At the vdW-DF2 level, the Sr-La-Ag-Zn compound SrLaAgZn (Pm) (remark: doubtful: it includes the strain energy of another functional's geometry) shows an alloy formation enthalpy from the Amm2 parent compounds Sr2AgZn and La2AgZn of 5.494 meV/atom.
At the vdW-DF2 level, Sr3LaAg2Zn2 (Cm) (remark: doubtful: it includes the strain energy of another functional's geometry) shows an alloy formation enthalpy from the Amm2 parent compounds Sr2AgZn and La2AgZn of 9.166 meV/atom.